{"formula": "Nb at the (11-22)[1-100] symmetric tilt grain boundary in hcp Ru", "case": "substituting for Ru 2.3 Å from the boundary plane, one solute atom per 0.95 nm²", "xc": "r2SCAN", "remark": "this method missed its lab check", "segregation energy from a substitutional site in bulk Ru (negative if bound) [eV]": -0.12}